Calculated properties

At the evGW0@r2SCAN level, alpha-SnS [No. 62] ((100) biaxial strain, ε = +2%) (remark: doubtful: the result may owe much to the strain of another method's geometry) shows a theoretical minimum vertical band gap of 1.851 eV. In the lab, unstrained SnS (orthorhombic, Pnma) shows a smallest direct gap of 1.3 eV (bulk).

According to HSE06, Sr3TiAl2O9 [P-3m1] (-1% biaxial strain in the (0001) plane) has a cell volume per atom of 11 Å^3/atom.

At the r²SCAN level, the lanthanum iron germanide LaFe₂Ge₂ [No. 139] (ε_[100] = -0.8%, uniaxial) shows a frequency of the lowest Γ-point optical mode (negative values denote imaginary frequencies) of 108.1 1/cm.

At the PET-MAD-S 1.6 (machine-learned potential) level, ordered Hg₀.₂Zn₀.₈Te₀.₈S₀.₂ [No. 82] shows a cell volume per atom of 28 Å^3/atom.